Computed values

ordered WS$_{0.5}$Se$_{0.5}$Te [P3m1, #156], +1.5% isotropic strain within the (0001) plane; SevenNet-0+D3(BJ) (machine-learned potential); lowest optical-branch frequency at the BZ center (negative for an imaginary mode): 15.09 cm^-1
MgLiBi [F$\bar{4}$3m, #216]; SevenNet-0 (machine-learned potential); aggregate compressional wave velocity V$_P$: 2.722 km s⁻¹; polycrystalline shear wave velocity: 1.068 km s⁻¹; θ$_D$^el: 124.9 K
LaAl$_2$ [P6/mmm, #191]; SCAN; computed band gap: 0.00 eV [experiment: LaAl2 (Fd-3m): band gap = 0 eV (a metal, no gap)]
ordered GaTe$_{0.5}$Se$_{0.5}$, two-dimensional structure; LDA (remark: doubtful); CBM depth below vacuum: 4.30 eV
AuIn$_2$Sb$_2$ [P$\bar{1}$, #2]; PET-OMAD-S (machine-learned potential) (remark: without LO-TO splitting); maximum zone-center phonon frequency (no LO-TO splitting): 141 cm^-1
In$_2$Sn$_5$ [C2/m, #12]; SCAN; electronic density of states near the Fermi level (within about 0.2 eV): 0.481 states/eV per atom
Ba$_3$ZrTi$_2$O$_9$ [P4mm, #99], at 10 GPa; PBEsol; m$_e$*: 0.60 m_e
GaS, two-dimensional structure; HSE06; CBM depth below vacuum: 3.48 eV
NbAs [P6$_3$mc, #186]; PBE (remark: doubtful); electronic density of states near the Fermi level (within about 0.2 eV): 0.636 states/eV per atom
Pd$_3$Au [I4/mmm, #139]; r2SCAN+SOC; electronic density of states near the Fermi level (within about 0.2 eV): 1.272 states/eV per atom
Ti$_2$N$_2$O [Cmc2$_1$, #36]; SevenNet-0 (machine-learned potential) (remark: without LO-TO splitting); maximum zone-center phonon frequency (no LO-TO splitting): 726 cm^-1
Al$_2$Ru [P$\bar{3}$m1, #164], cell parameters taken from Al$_2$Cu; PBEsol; average nearest-neighbor distance ⟨d$_{NN}$⟩: 2.525 Å; Ru-site bond length averaged over the 12 nearest neighbours: 2.683 Å